Within HSE06, an O vacancy with added N near the interface of amorphous SiO2 on amorphous InGaZnO4 (5.6 Å into the amorphous SiO2 from interface 1) (remark: one site in one model; a metastable level; the passivant doesn't stay bonded at the defect; includes a wider rearrangement of the stack; an unsure charge correction; this method missed its lab check) is found to have a transition level above valence band of amorphous InGaZnO4 (+4/+3) of 0.24 eV.
N substituting for O near the a-Al2O3/a-InGaZnO4 interface (5.2 Å into the amorphous Al2O3 from interface 2, at a site bonded to 3 Al) was studied in r2SCAN (remark: one site in one model; the glass itself may hold the carrier; a nearby site is lower; a lower state of another sort isn't counted; includes a wider rearrangement of the stack; not converged with the cell's size; an unsure charge correction; the same calculation in HSE06 missed its lab check), where its transition level above valence band of amorphous InGaZnO4 (+5/+4) equals 0.49 eV and its transition level above valence band of amorphous InGaZnO4 (+4/0) equals 1.35 eV.
Within r2SCAN, oxygen vacancy with 2 incorporated fluorine atoms near the interface of amorphous HfO2 on amorphous InGaZnO4 (5.7 Å into the amorphous HfO2 from interface 1) (remark: one site in one model; the glass itself may hold the carrier; includes a wider rearrangement of the stack; involves a charge at which the stack's own anions bond to each other; the same calculation in HSE06 missed its lab check) is found to have a transition level above valence band of amorphous InGaZnO4 (+2/0) of 0.36 eV.